Calculated properties

crystal & space group & case & functional & mean atomic volume [Å3/atom] \\
\hline
VRu2Mg & Fm-3m & at 10 GPa & SCAN+rVV10 & 13 \\